Calculated properties

r2SCAN+rVV10 predicts that triclinic Ag3 Cu1 Si2 Te6 (space group P1) has a magnetization M of 0.0 μ_B/atom. LDA gives orthorhombic Mo2 Ru1 Ti1 U8 (space group Pmmm) a magnetization M of 0.0 μ_B/atom. HSE06 predicts that monoclinic Cr1 F3 O3 Rb1 V1 (space group P21/m) (remark: the magnetic order is undecided) has a magnetization M of 0.3 μ_B/atom. r²SCAN gives LiZn2GeO4 (space group I-42m) a magnetization M of 0.0 μ_B/atom. r²SCAN predicts that rhombohedral F6 Ga1 Tl1 (space group R-3) has a magnetization M of 0.0 μ_B/atom. r²SCAN gives trigonal As1 In4 Se1 (space group P-3m1) a magnetization M of 0.0 μ_B/atom. r²SCAN predicts that orthorhombic Hf2 Mg1 N3 (space group Immm) has a magnetization M of 0.0 μ_B/atom. rev-vdW-DF2 gives SbAsS3 (space group Cmc21) a magnetization M of 0.0 μ_B/atom. r²SCAN gives orthorhombic Ce1 N2 Ti1 (space group Pmmn) a magnetization M of 0.0 μ_B/atom. r²SCAN gives KTe2 (space group C2/c) a magnetization M of 0.0 μ_B/atom. r2SCAN+rVV10 predicts that hexagonal Ag1 In2 Mo1 S2 (space group P-6m2) has a magnetization M of 0.0 μ_B/atom. r²SCAN predicts that Zr2TiPd (space group Cmcm) has a magnetization M of 0.0 μ_B/atom.